## 2H-MoSe2
r2SCAN+rVV10 results
bulk modulus: 50 GPa
experiment: bulk modulus 45.7 GPa

## Mo3Al2Si4(001) surface (space group C2)
DFT (r2SCAN) results
work function: 4.14 eV

## Ni4AlGe3 (space group Cm)
DFT (r2SCAN) results
energy of formation: -0.32 eV per atom

## ordered Mg0.75Zn0.25O (space group I4/mmm)
r2SCAN+rVV10 results
energy of formation: -2.69 eV per atom